First-principles data

Formula, Space group, Case, Functional, Density of states within about 0.4 eV of the Fermi energy [states/eV per atom]
intermetallic Hf3IrAu2Al3, No. 157, "neutral Au vacancy defect (Vac_Au), calculated in a cell of 27 atoms", HSE06, 0.389